First-principles data

| Compound | Case | Method | Remark | Kinetic energy of the slab (at 0.8 fs) [eV] | Kinetic energy of the slab (at 5 fs) [eV] | Kinetic energy of the slab (at 9.2 fs) [eV] | Kinetic energy of the slab (at 13.6 fs) [eV] | Kinetic energy of the slab (at 18.4 fs) [eV] | Kinetic energy of the slab (at 20.9 fs) [eV] |
|---|---|---|---|---|---|---|---|---|---|
| amorphous SiO2 with 1.4 free OH per nm² | one impact of a neutral 50 eV Ar atom, incident along the normal, aimed at a point 0.1 Å from the highest Si atom, on a line that passes 1.28 Å from O at the top and 1.96 Å from H 0.1 Å above the top, slab at 0 K, depths below the host's highest atom, negative above it | r²SCAN molecular dynamics | one trajectory, not a mean; a learned potential made the glass | 0.00 | 0.00 | 0.03 | 0.73 | 6.30 | 13.75 |